crystal; space group; functional; remark; energy of mixing from GeBiTe3 and GeSbTe3 in the C2/m structure [meV/atom]
Ge₂BiSbTe₆; Cm; r²SCAN; doubtful: it includes the strain energy of another functional's geometry; 1.420